When LiBaB3S6 (Cc) is calculated with r2SCAN, the band gap pressure coefficient is -39.5 meV/GPa, the calculated slope of E_g versus the natural logarithm of volume is 0.79 eV, the calculated volume deformation potential of the minimum direct band gap is 0.66 eV and the bulk modulus B is 19.9 GPa.
We ran r2SCAN on Lu3Y13O24 (P1) and found that its band gap pressure coefficient is 17.1 meV/GPa, its calculated slope of E_g versus the natural logarithm of volume is -2.59 eV, its calculated volume deformation potential of the minimum direct band gap is -2.59 eV and its bulk modulus B is 151 GPa.